| crystal | space group | theory | isotropic shear modulus [GPa] | isotropic Young's modulus [GPa] | polycrystalline Poisson's ratio ν | elastic stiffness c11 [GPa] | elastic stiffness c12 [GPa] | elastic stiffness c13 [GPa] | measured |
|---|---|---|---|---|---|---|---|---|---|
| Rb | No. 229 | PBE+D3 | 1.06 | 2.86 | 0.349 | 3.6 | 3.0 | 3.0 | shear modulus = 0.91 GPa (bcc, 298 K, annealed), Young's modulus = 2.35 GPa (bcc), Poisson's ratio = 0.3 (bcc, 298 K), C11 = 2.96 GPa (cubic, single crystal, 170 K), C12 = 2.44 GPa (single crystal, 298 K) |
| Li | Im-3m | rev-vdW-DF2 | 4.39 | 11.9 | 0.356 | 14.7 | 13.2 | 13.2 | shear modulus = 4.22 GPa, Young's modulus = 12 GPa, Poisson's ratio = 0.36 (bcc), C11 = 13.5 GPa (cubic, single crystal, 298 K, adiabatic), C12 = 11.3 GPa (bcc, single crystal, 195 K, adiabatic) |